First-principles data

[PBEsol ΔSCF on r²SCAN+rVV10 geometries] α-cristobalite SiO2(101) with 4.9 single silanols per nm², V atom (in C9H22O4V; bonded to 4 O, and to O of the surface) of the adsorbed product of the step O-H* + VO(OiPr)3 → O-V(OH)(OiPr)3*, coverage 0.61 per nm² (remark: its lab check passed, but had no case like this; its calibration, in a metal, may not carry over; the product may have lower forms; less sure for a transition metal in a compound): E_B(V 2p3/2) (adsorbate-free surface E_vac = 0, calibrated to one experimental line) = 522.67 eV